Simulation summary

At the DFT-HSE06 level, PbLi₂GeS₄ (space group I4̄2m) shows a formation energy from the elements of -0.9 eV per atom. At the TM level, Pd₂CoSi₆ (space group P3̄m1) shows a formation energy from the elements of -0.3 eV per atom. According to DFT-PBEsol, WMoPt2 (space group Pmmm) has a formation energy from the elements of -0.3 eV per atom. At the rVV10 level, BiSAt (space group P2₁/m) shows a formation energy from the elements of -0.5 eV per atom. According to DFT-PBEsol, Pb₃SnCl₈ (space group Cm) has a formation energy from the elements of -1.2 eV per atom. At the PET-MAD-S 1.6 (machine-learned potential) level, HgPb₂Se₂Te (space group P3̄m1) shows a formation energy from the elements of -0.4 eV per atom. According to DFT-r2SCAN, HfTiZn4Al2 (space group P-6m2) has a formation energy from the elements of -0.1 eV per atom. At the DFT-HSE06 level, VWO₄ (space group Imm2) (remark: doubtful) shows a formation energy from the elements of -2.2 eV per atom. According to DFT-HSE06, BaSrLa2Au4Sn4 (space group C2/m) has a formation energy from the elements of -0.8 eV per atom. At the DFT-PBEsol level, Pd₅Hf (space group Cmmm) shows a formation energy from the elements of -0.6 eV per atom. At the MS0 level, Ba₃SeTe₂ (space group P3̄m1) shows a formation energy from the elements of -2.1 eV per atom. At the SevenNet-l3i5 (machine-learned potential) level, SrAu2O2 (space group I41/amd) shows a formation energy from the elements of -1.1 eV per atom.